the gas-phase ligand exchange NbCl5 + SiH2Cl2 → NbHCl4 + SiHCl3 was studied in transition-state theory with Eckart tunneling on PBE0-D3(BJ)//ωB97X-D3(BJ) (remark: not checked against measurements), where its log10 k_HPL at 100 °C (k in cm³/molecule/s) equals -23.0, its log10 k_HPL at 200 °C (k in cm³/molecule/s) equals -21.3, its log10 k_HPL at 300 °C (k in cm³/molecule/s) equals -20.2 and its log10 k_HPL at 400 °C (k in cm³/molecule/s) equals -19.4.
the gas-phase reaction CH3CH2OH + SiCl(OSiH3)3 → HCl + Si(OSiH3)3(OCH2CH3) (second reactant: a molecular model of a chloride; surface modeled: silica) was studied in transition-state theory with Eckart tunneling on PW6B95-D3(BJ)//ωB97X-D3(BJ) (remark: not checked against measurements), where its log10 k_HPL at 100 °C (k in cm³/molecule/s) equals -23.6, its log10 k_HPL at 200 °C (k in cm³/molecule/s) equals -22.2, its log10 k_HPL at 300 °C (k in cm³/molecule/s) equals -21.2 and its log10 k_HPL at 400 °C (k in cm³/molecule/s) equals -20.4.
Within transition-state theory with Eckart tunneling on PBE0-D3(BJ)//ωB97X-D3(BJ), the gas-phase reaction MoOCl4 + cyclo[OSiH2OSiH2] → MoO(OSiH2OSiH2Cl)Cl3 (second reactant: a molecular model of a siloxane ring of two Si; surface modeled: silica) (remark: not checked against measurements; overstated, as the saddle lies below the reactants) is found to have a log10 k_HPL at 100 °C (k in cm³/molecule/s) of -11.2, a log10 k_HPL at 200 °C (k in cm³/molecule/s) of -11.9, a log10 k_HPL at 300 °C (k in cm³/molecule/s) of -12.3 and a log10 k_HPL at 400 °C (k in cm³/molecule/s) of -12.6.
the gas-phase ligand exchange MoO2Br2 + Al(CH3)3 → MoO2(CH3)Br + Al(CH3)2Br was studied in transition-state theory with Eckart tunneling on ωB97M-V//ωB97X-D3(BJ) (remark: not checked against measurements; overstated, as the saddle lies below the reactants), where its log10 k_HPL at 100 °C (k in cm³/molecule/s) equals -11.5, its log10 k_HPL at 200 °C (k in cm³/molecule/s) equals -12.3, its log10 k_HPL at 300 °C (k in cm³/molecule/s) equals -12.8 and its log10 k_HPL at 400 °C (k in cm³/molecule/s) equals -13.1.
the oxidative addition reaction Rh(Me-amd)(CO)(g) + H2O(g) → RhH(Me-amd)(OH)(CO)(g) (Me-amd: N,N'-dimethylacetamidinate) was studied in transition-state theory with Eckart tunneling on ωB97M-V//ωB97X-D3(BJ) (remark: this method missed its lab check on rates; may be far slower at low pressure), where its log10 k_HPL at 100 °C (k in cm³/molecule/s) equals -17.3, its log10 k_HPL at 200 °C (k in cm³/molecule/s) equals -16.6, its log10 k_HPL at 300 °C (k in cm³/molecule/s) equals -16.1 and its log10 k_HPL at 400 °C (k in cm³/molecule/s) equals -15.7.
Within transition-state theory with Eckart tunneling on r2SCAN-D4//ωB97X-D3(BJ), the bimolecular gas-phase exchange NbCl5 + Al(CH3)3 → Nb(CH3)Cl4 + Al(CH3)2Cl (remark: not checked against measurements; in ωB97M-V at 300 °C it's limited by collisions, so only an upper bound; overstated, as the saddle lies below the reactants) is found to have a log10 k_HPL at 100 °C (k in cm³/molecule/s) of -9.6, a log10 k_HPL at 200 °C (k in cm³/molecule/s) of -10.0, a log10 k_HPL at 300 °C (k in cm³/molecule/s) of -10.7 and a log10 k_HPL at 400 °C (k in cm³/molecule/s) of -11.3.
Within transition-state theory with Eckart tunneling on r2SCAN-D4//ωB97X-D3(BJ), the bimolecular gas-phase exchange RuCl2(CO)3 + Si2H6 → RuHCl(CO)3 + SiH3SiH2Cl (remark: not checked against measurements; overstated, as the saddle lies below the reactants) is found to have a log10 k_HPL at 100 °C (k in cm³/molecule/s) of -10.7, a log10 k_HPL at 200 °C (k in cm³/molecule/s) of -11.6, a log10 k_HPL at 300 °C (k in cm³/molecule/s) of -12.3 and a log10 k_HPL at 400 °C (k in cm³/molecule/s) of -12.7.
Within transition-state theory with Eckart tunneling on ωB97M-V//ωB97X-D3(BJ), the gas-phase reaction Si(CH3)3(OCH3) + cyclo[OSiH2OSiH2OSiH2] → Si(CH3)3(OSiH2OSiH2OSiH2OCH3) (second reactant: a molecular model of a siloxane ring of three Si; surface modeled: silica) (remark: not checked against measurements) is found to have a log10 k_HPL at 100 °C (k in cm³/molecule/s) of -29.8, a log10 k_HPL at 200 °C (k in cm³/molecule/s) of -26.9, a log10 k_HPL at 300 °C (k in cm³/molecule/s) of -25.0 and a log10 k_HPL at 400 °C (k in cm³/molecule/s) of -23.6.
the gas-phase reaction GeCl4 + N2H4 → GeCl3NHNH2 + HCl was studied in transition-state theory with Eckart tunneling on r2SCAN-D4//ωB97X-D3(BJ) (remark: the same calculation in ωB97M-V missed its lab check on rates), where its log10 k_HPL at 100 °C (k in cm³/molecule/s) equals -19.2, its log10 k_HPL at 200 °C (k in cm³/molecule/s) equals -18.1, its log10 k_HPL at 300 °C (k in cm³/molecule/s) equals -17.4 and its log10 k_HPL at 400 °C (k in cm³/molecule/s) equals -16.9.
the gas-phase ligand exchange Pt(MeCp)(CH3)3 + BH3 → PtH(MeCp)(CH3)2 + BH2CH3 was studied in transition-state theory with Eckart tunneling on r2SCAN-D4//ωB97X-D3(BJ) (remark: not checked against measurements), where its log10 k_HPL at 100 °C (k in cm³/molecule/s) equals -20.7, its log10 k_HPL at 200 °C (k in cm³/molecule/s) equals -19.3, its log10 k_HPL at 300 °C (k in cm³/molecule/s) equals -18.4 and its log10 k_HPL at 400 °C (k in cm³/molecule/s) equals -17.7.
the gas-phase oxidative addition Ir(CH2CHCH2)(CO)2 + HCl → IrH(CH2CHCH2)Cl(CO)2 was studied in transition-state theory with Eckart tunneling on ωB97M-V//ωB97X-D3(BJ) (remark: this method missed its lab check on rates; may be far slower at low pressure), where its log10 k_HPL at 100 °C (k in cm³/molecule/s) equals -19.0, its log10 k_HPL at 200 °C (k in cm³/molecule/s) equals -17.8, its log10 k_HPL at 300 °C (k in cm³/molecule/s) equals -17.0 and its log10 k_HPL at 400 °C (k in cm³/molecule/s) equals -16.4.
Within transition-state theory with Eckart tunneling on CCSD(T)//ωB97X-D3(BJ), the gas-phase ligand exchange SiF4 + AlCl3 → SiClF3 + AlCl2F (remark: not checked against measurements) is found to have a log10 k_HPL at 100 °C (k in cm³/molecule/s) of -19.4, a log10 k_HPL at 200 °C (k in cm³/molecule/s) of -18.3, a log10 k_HPL at 300 °C (k in cm³/molecule/s) of -17.6 and a log10 k_HPL at 400 °C (k in cm³/molecule/s) of -17.0.
vapor-phase SiH2 insertion into a bond of WF6 producing W(SiH2F)F5 was studied in transition-state theory with Eckart tunneling on CCSD(T)//ωB97X-D3(BJ) (remark: the same calculation in ωB97M-V missed its lab check on rates; may be far slower at low pressure; its basis overbinds saddles with such heavy atoms, so the barrier is probably too low), where its log10 k_HPL at 100 °C (k in cm³/molecule/s) equals -15.4, its log10 k_HPL at 200 °C (k in cm³/molecule/s) equals -14.8, its log10 k_HPL at 300 °C (k in cm³/molecule/s) equals -14.3 and its log10 k_HPL at 400 °C (k in cm³/molecule/s) equals -14.0.
Within transition-state theory with Eckart tunneling on PBE0-D3(BJ)//ωB97X-D3(BJ), the gas-phase silylation Ta((CH3)3CN)(N(CH3)2)3 + SiH4 → Ta((CH3)3CN)(N(CH3)2)2(SiH3) + HN(CH3)2 (remark: not checked against measurements) is found to have a log10 k_HPL at 100 °C (k in cm³/molecule/s) of -27.0, a log10 k_HPL at 200 °C (k in cm³/molecule/s) of -23.9, a log10 k_HPL at 300 °C (k in cm³/molecule/s) of -21.9 and a log10 k_HPL at 400 °C (k in cm³/molecule/s) of -20.4.
the gas-phase protolysis RhCp(CO)2 + HCOOH → Rh(HCOO)(CO)2 + CpH was studied in transition-state theory with Eckart tunneling on PW6B95-D3(BJ)//ωB97X-D3(BJ) (remark: the same calculation in ωB97M-V missed its lab check on rates; part of the path wasn't followed, so the barrier may be higher), where its log10 k_HPL at 100 °C (k in cm³/molecule/s) equals -28.8, its log10 k_HPL at 200 °C (k in cm³/molecule/s) equals -26.0, its log10 k_HPL at 300 °C (k in cm³/molecule/s) equals -24.1 and its log10 k_HPL at 400 °C (k in cm³/molecule/s) equals -22.7.
the ZrCl3 + CH3Cl abstraction channel of the gas-phase ZrCl4 + CH3 reaction was studied in transition-state theory with Eckart tunneling on ωB97M-V//ωB97X-D3(BJ) (remark: not checked against measurements), where its log10 k_HPL at 100 °C (k in cm³/molecule/s) equals -26.1, its log10 k_HPL at 200 °C (k in cm³/molecule/s) equals -23.1, its log10 k_HPL at 300 °C (k in cm³/molecule/s) equals -21.2 and its log10 k_HPL at 400 °C (k in cm³/molecule/s) equals -19.9.
the gas-phase addition reaction of MoO2Cl2 with NH3 giving MoO(NH2)(OH)Cl2 was studied in transition-state theory with Eckart tunneling on ωB97M-V//ωB97X-D3(BJ) (remark: not checked against measurements; may be far slower at low pressure), where its log10 k_HPL at 100 °C (k in cm³/molecule/s) equals -27.6, its log10 k_HPL at 200 °C (k in cm³/molecule/s) equals -24.7, its log10 k_HPL at 300 °C (k in cm³/molecule/s) equals -22.8 and its log10 k_HPL at 400 °C (k in cm³/molecule/s) equals -21.3.
Within transition-state theory with Eckart tunneling on PBE0-D3(BJ)//ωB97X-D3(BJ), the gas-phase abstraction Al(CH3CH(CH3)O)(CH3)2 + CH3 → Al(CH3CH(CH3)O)(CH2)(CH3) + CH4 is found to have a log10 k_HPL at 100 °C (k in cm³/molecule/s) of -17.6, a log10 k_HPL at 200 °C (k in cm³/molecule/s) of -16.9, a log10 k_HPL at 300 °C (k in cm³/molecule/s) of -16.3 and a log10 k_HPL at 400 °C (k in cm³/molecule/s) of -15.9.
the gas-phase reaction WF6 + N2H4 → W(NH2NH)F5 + HF was studied in transition-state theory with Eckart tunneling on PW6B95-D3(BJ)//ωB97X-D3(BJ) (remark: the same calculation in ωB97M-V missed its lab check on rates), where its log10 k_HPL at 100 °C (k in cm³/molecule/s) equals -24.2, its log10 k_HPL at 200 °C (k in cm³/molecule/s) equals -22.0, its log10 k_HPL at 300 °C (k in cm³/molecule/s) equals -20.5 and its log10 k_HPL at 400 °C (k in cm³/molecule/s) equals -19.5.
the bimolecular gas-phase exchange Ga(CH3)3 + SiH(CH3)3 → GaH(CH3)2 + Si(CH3)4 was studied in transition-state theory with Eckart tunneling on PBE0-D3(BJ)//ωB97X-D3(BJ) (remark: not checked against measurements), where its log10 k_HPL at 100 °C (k in cm³/molecule/s) equals -30.9, its log10 k_HPL at 200 °C (k in cm³/molecule/s) equals -27.7, its log10 k_HPL at 300 °C (k in cm³/molecule/s) equals -25.5 and its log10 k_HPL at 400 °C (k in cm³/molecule/s) equals -23.9.
the protolytic cleavage of a ligand from TaCl5 by (CH3)3CNH2 yielding Ta((CH3)3CNH)Cl4 and HCl in the gas phase was studied in transition-state theory with Eckart tunneling on PBE0-D3(BJ)//ωB97X-D3(BJ) (remark: the same calculation in ωB97M-V missed its lab check on rates), where its log10 k_HPL at 100 °C (k in cm³/molecule/s) equals -19.1, its log10 k_HPL at 200 °C (k in cm³/molecule/s) equals -18.2, its log10 k_HPL at 300 °C (k in cm³/molecule/s) equals -17.7 and its log10 k_HPL at 400 °C (k in cm³/molecule/s) equals -17.2.
MoCl5 + SiHCl3 → Mo(SiCl3)Cl4 + HCl (silylation, gas phase) was studied in transition-state theory with Eckart tunneling on PW6B95-D3(BJ)//ωB97X-D3(BJ) (remark: not checked against measurements), where its log10 k_HPL at 100 °C (k in cm³/molecule/s) equals -29.6, its log10 k_HPL at 200 °C (k in cm³/molecule/s) equals -26.7, its log10 k_HPL at 300 °C (k in cm³/molecule/s) equals -24.7 and its log10 k_HPL at 400 °C (k in cm³/molecule/s) equals -23.3.
Within transition-state theory with Eckart tunneling on r2SCAN-D4//ωB97X-D3(BJ), RhCl(PF3)2 + SiH2Cl2 → Rh(SiHCl2)(PF3)2 + HCl (silylation, gas phase) (remark: not checked against measurements; overstated, as the saddle lies below the reactants) is found to have a log10 k_HPL at 100 °C (k in cm³/molecule/s) of -14.7, a log10 k_HPL at 200 °C (k in cm³/molecule/s) of -13.9, a log10 k_HPL at 300 °C (k in cm³/molecule/s) of -13.6 and a log10 k_HPL at 400 °C (k in cm³/molecule/s) of -13.6.
the gas-phase protolysis Rh(CH2CHCH2)3 + HN(CH3)2 → Rh(CH2CHCH2)2(N(CH3)2) + CH3CHCH2 was studied in transition-state theory with Eckart tunneling on PW6B95-D3(BJ)//ωB97X-D3(BJ) (remark: the same calculation in ωB97M-V missed its lab check on rates), where its log10 k_HPL at 100 °C (k in cm³/molecule/s) equals -26.8, its log10 k_HPL at 200 °C (k in cm³/molecule/s) equals -24.5, its log10 k_HPL at 300 °C (k in cm³/molecule/s) equals -22.9 and its log10 k_HPL at 400 °C (k in cm³/molecule/s) equals -21.7.